[PBEsol] B2 MnNi: net magnetization = 2.14 μB/atom
[PET-OMat-S (machine-learned potential)] Ni-Pt-Al compound NiPtAl2 (P4/mmm), shear strain of +3% between the [100] and [001] directions: energy difference ΔE with respect to the unstrained lattice = 3.543 meV/atom, shearing stress = 2.782 GPa